Computed values

crystal & symmetry & system & functional & remark & surface formation energy [J m-2] \\
\hline
(221)-oriented Cu3Au-type Pt$_3$Sc surface & - & - & r2SCAN+rVV10 & - & 2.53 \\
(331)-oriented cubic ZnRh$_2$Si surface & Fm$\bar{3}$m & - & r2SCAN & - & 1.59 \\
(100)-oriented tetragonal Al$_3$Ru$_4$Ti surface & I4/mmm & - & RPBE & - & 2.14 \\
(101)-oriented tetragonal Be$_4$Nb surface & I4/mmm & - & r2SCAN & - & 2.94 \\
(111)-oriented CsCl-type TlLa surface & - & - & r2SCAN+rVV10 & - & 1.00 \\
(001)-oriented monoclinic Cu$_5$PdLa$_2$ surface & P2$_1$/m & - & r2SCAN & - & 0.96 \\
Cu3AsSe4 & I-42m & (111) surface & r2SCAN+rVV10 & - & 0.48 \\
rock-salt CaTe & Fm-3m & (100) surface & r2SCAN & - & 0.35 \\
(021)-oriented monoclinic CrBaTeO$_6$ surface & C2 & - & r2SCAN & may be polar & 0.63 \\
(310)-oriented monoclinic Zn$_{16}$Si$_{16}$Sb$_{31}$N surface & C2 & - & r2SCAN & perhaps lowered by a distortion & 0.65 \\
(001)-oriented tetragonal In$_3$Pd$_4$Hf surface & I4/mmm & - & r2SCAN & - & 1.45 \\
VPt & P4/mmm & (102) surface & r2SCAN & - & 2.63 \\
(0001)-oriented rhombohedral AlIrSr$_2$ surface & R3m & - & r2SCAN & - & 0.29 \\
(011)-oriented orthorhombic AgYSrSe$_3$ surface & Cmcm & - & r2SCAN & - & 0.44 \\
(102)-oriented orthorhombic SnSr$_2$ surface & Pnma & - & r2SCAN+rVV10 & - & 0.74 \\
(210)-oriented double perovskite YBa$_2$SbO$_6$ surface & - & - & r2SCAN & - & 1.37 \\